DFT results

We ran r2SCAN on Na2CdCl4 (Cmmm) (on the lattice of Na2CdBr4) (remark: without LO-TO splitting) and found that its maximum zone-center phonon frequency (no LO-TO splitting) is 207 cm^-1.
When B2 CoFe (Pm-3m, No. 221) (biaxially strained by -2% in the (111) plane) is calculated with HSE06 (remark: without LO-TO splitting), the maximum zone-center phonon frequency (no LO-TO splitting) is 301 cm^-1.
We ran rVV10 on CaO4 (P2/m) (remark: without LO-TO splitting) and found that its maximum zone-center phonon frequency (no LO-TO splitting) is 1326 cm^-1.
When VPt (P4/mmm) is calculated with PET-OMat-S (machine-learned potential) (remark: without LO-TO splitting), the maximum zone-center phonon frequency (no LO-TO splitting) is 215 cm^-1.
We ran Tersoff (force field) on ZnO (P63mc) (+1% biaxial strain in the (11-20) plane, other dimensions held) (remark: without LO-TO splitting) and found that its maximum zone-center phonon frequency (no LO-TO splitting) is 658 cm^-1.
We ran PBEsol on K2InLiTeSe (I212121) (remark: without LO-TO splitting) and found that its maximum zone-center phonon frequency (no LO-TO splitting) is 314 cm^-1.
When tetragonal Ca4S3Se (P4/mmm, No. 123) is calculated with PBEsol (remark: without LO-TO splitting), the maximum zone-center phonon frequency (no LO-TO splitting) is 279 cm^-1.
We ran PET-OMAD-S (machine-learned potential) on monoclinic Hg2Al (P21/m, No. 11) (at the lattice parameters of Ag2Al) (remark: without LO-TO splitting) and found that its maximum zone-center phonon frequency (no LO-TO splitting) is 375 cm^-1.
We ran PBEsol on monoclinic IrSnTe (P21/c, No. 14) (remark: without LO-TO splitting) and found that its maximum zone-center phonon frequency (no LO-TO splitting) is 225 cm^-1.
When orthorhombic scandium digermanide (Cmcm, No. 63) (uniaxial strain ∥ [001]: +1.2%) is calculated with PBEsol (remark: without LO-TO splitting), the maximum zone-center phonon frequency (no LO-TO splitting) is 275 cm^-1.
When tetragonal MgZnSn2As4 (I-4, No. 82) (biaxially strained by -1% in the (100) plane) is calculated with r2SCAN (remark: without LO-TO splitting), the maximum zone-center phonon frequency (no LO-TO splitting) is 308 cm^-1.
We ran r2SCAN on rhombohedral Mg2Pb3S3Se2 (R-3m, No. 166) (biaxially strained by +1% in the (10-10) plane) (remark: without LO-TO splitting) and found that its maximum zone-center phonon frequency (no LO-TO splitting) is 301 cm^-1.
When tetragonal gadolinium orthoniobate (I41/amd, No. 141) (at the lattice parameters of GdVO4) is calculated with SevenNet-l3i5 (machine-learned potential) (remark: without LO-TO splitting), the maximum zone-center phonon frequency (no LO-TO splitting) is 934 cm^-1.
We ran r2SCAN on tetragonal LiAgAl2Se4 (I-42m, No. 121) (+1.8% shear, axes [110] and [001]) (remark: without LO-TO splitting) and found that its maximum zone-center phonon frequency (no LO-TO splitting) is 410 cm^-1.
When tetragonal SrAg2PbS4 (I-42m, No. 121) is calculated with PBEsol (remark: without LO-TO splitting), the maximum zone-center phonon frequency (no LO-TO splitting) is 317 cm^-1.
We ran PBEsol on rhombohedral In4GaAs3Sb2 (R3m, No. 160) (biaxially strained by +0.5% in the (11-20) plane) (remark: without LO-TO splitting) and found that its maximum zone-center phonon frequency (no LO-TO splitting) is 215 cm^-1.